{"formula": "IMnO6Tl", "sg": "P312", "xc": "r2SCAN meta-GGA", "thallium 6s occupation number per atom": 1.9, "barycentre of the filled part of the Tl 6s band referenced to the valence band edge Ev [eV]": -2.16, "thallium 6p occupation number per atom": 0.4, "barycentre of the filled part of the Tl 6p band referenced to the valence band edge Ev [eV]": -3.34, "manganese 3d occupation number per atom": 4.8, "barycentre of the filled part of the Mn 3d band referenced to the valence band edge Ev [eV]": -3.34}
{"formula": "Ca2BiSb", "sg": "R3m", "xc": "r²SCAN+rVV10", "ε″ (interband, 0.5 eV)": 6.1, "ε″ (interband, 0.75 eV)": 3.0, "ε″ (interband, 1 eV)": 2.5, "ε″ (interband, 1.25 eV)": 2.7, "ε″ (interband, 1.5 eV)": 3.8, "ε″ (interband, 2 eV)": 12}
{"formula": "Au2Cu3Si", "sg": "Cm", "xc": "r2SCAN meta-GGA", "ε″ (interband, 0.5 eV)": 52, "ε″ (interband, 0.75 eV)": 51, "ε″ (interband, 1 eV)": 39, "ε″ (interband, 1.25 eV)": 28, "ε″ (interband, 1.5 eV)": 24, "ε″ (interband, 2 eV)": 15}
{"formula": "Ge2Ni8Si", "sg": "C2/m", "xc": "r2SCAN meta-GGA", "computed VBM–CBM gap [eV]": 0.00}
{"formula": "Al4O12Sb2Sr", "sg": "I4/m", "case": "antimony-121 Mössbauer spectra", "xc": "r2SCAN meta-GGA", "antimony isomer shift referenced to InSb [mm/s]": 8.28, "Sb quadrupole coupling constant [mm/s]": -2.25, "main component Vzz of the EFG tensor at Sb [×10²¹ V/m²]": 5.14, "Sb quadrupolar asymmetry parameter ηQ": 0.03}
{"formula": "O12SrW4", "sg": "Im-3m", "xc": "r²SCAN+U", "reflectivity at 450 nm [%]": 8, "reflectivity at 550 nm [%]": 1, "reflectivity at 633 nm [%]": 44, "reflectivity at 650 nm [%]": 61}
{"formula": "Ba3CaO9Sb2", "sg": "P-3m1", "xc": "r2SCAN meta-GGA", "band gap pressure coefficient [meV/GPa]": 64.3, "computed derivative of the band gap with respect to ln V [eV]": -8.17, "computed direct-gap volume deformation potential aV [eV]": -7.53, "modulus of hydrostatic compression [GPa]": 127}
{"formula": "Nd3Tb(PO4)4", "sg": "Cm", "xc": "r²SCAN shifted to the HSE06 gap", "static refractive index n(0)": 1.74, "optical permittivity ε_opt": 3.02, "refractive index at 589 nm": 1.75, "Δn (long-wavelength limit)": 0.084, "double refraction for 589 nm light": 0.087, "V-number": 68}
{"formula": "AgAsO5Ti", "sg": "C2/c", "xc": "r2SCAN meta-GGA", "average Bader volume per Ag atom [Å³]": 17.8, "average Bader volume per Ti atom [Å³]": 6.9, "average Bader volume per As atom [Å³]": 7.5, "average Bader volume per O atom [Å³]": 13.3}
{"formula": "Am2NbO6Sc", "sg": "P2_1/c", "xc": "r2SCAN meta-GGA", "distance to the convex hull [meV per atom]": 0.0, "crystal binding energy relative to isolated atoms [eV atom⁻¹]": 6.50, "ρ_calc [g/cm³]": 9.21, "spin-orbit-corrected formation energy per atom [eV atom⁻¹]": -3.275}
{"formula": "AlFeRuTa", "sg": "F-43m", "xc": "r2SCAN meta-GGA", "CBM effective mass [m_0]": 0.35}
{"formula": "Cl6Li2Mn", "sg": "P2_1/c", "xc": "r²SCAN+U", "T_Curie [K]": 19, "T_ord (mean field) [K]": 24, "TCW [K]": 24, "energy width of the spin-wave spectrum [meV]": 5.8, "magnon stiffness [meV Å²]": 30, "exchange stiffness constant [pJ/m]": 0.18}
{"formula": "Ba2NiRhIn4", "sg": "Amm2", "xc": "r2SCAN meta-GGA", "indium 5s occupation number per atom": 1.3, "occupied In 5s band center relative to the Fermi level [eV]": -5.57, "indium 5p occupation number per atom": 2.4, "occupied In 5p band center relative to the Fermi level [eV]": -2.47}
{"formula": "FeZr2", "sg": "Pnma", "xc": "r2SCAN meta-GGA", "mean Bader effective charge QB of Zr [e]": 0.97, "mean Bader effective charge QB of Fe [e]": -1.94}
{"formula": "GaMnZn2", "sg": "I4/mmm", "xc": "r2SCAN meta-GGA", "worst-axis resistivity scaling figure of merit ρ0 × λ [×10⁻¹⁶ Ω m²]": 10.0}
{"formula": "B2K3Nb3O12", "sg": "P-62m", "xc": "r2SCAN meta-GGA", "average Bader volume per K atom [Å³]": 18.0, "average Bader volume per Nb atom [Å³]": 8.9, "average Bader volume per B atom [Å³]": 1.8, "average Bader volume per O atom [Å³]": 14.9}